DFT results

| Compound | Symmetry | System | Theory | Remark | Segregation energy at the site closest to the fault plane (negative = bound) [eV] |
|---|---|---|---|---|---|
| Au | Fm-3m | Au-site Sb at the energy barrier top for 1/6[11-2] shear on (111) | PBEsol on r²SCAN geometries | not checked against measurements | -0.133 |